DFT results

chalcopyrite lithium thioindate (space group No. 122)
functional: PET-OMAD-S (machine-learned potential)
elastic constant C44: 23.49 GPa
Poisson's ratio (Hill average): 0.321
longitudinal speed of sound in a polycrystal: 4.132 km/s
transverse speed of sound in a polycrystal: 2.122 km/s
elastic Debye temperature: 251.0 K

MgSr5 (space group No. 123), fixed Ca5Mg cell
functional: r²SCAN
resistivity times mean free path, ρλ (along c): 62.40 10⁻¹⁶ Ω m²

ZnMg2O3 (space group No. 187), -1% (0001) biaxial strain
functional: LMBJ
calculated smallest direct gap: 4.362 eV

AlB4N5 (space group No. 160), pressurized to 5 GPa
functional: PBEsol
calculated smallest direct gap: 3.708 eV

Cu2C (space group No. 225)
functional: MS2
volume: 10.0 Å³ per atom

CsLiZnF6 (space group P312)
functional: r²SCAN
remark: doubtful: two programs disagree under PBEsol
lattice constant c: 6.388 Å

WMoRu2 (space group I4/mmm)
functional: HSE06
calculated band gap: 0.00 eV

TaAsSe (space group No. 57)
functional: LDA
density of states within about 0.4 eV of the Fermi level: 0.520 states/eV per atom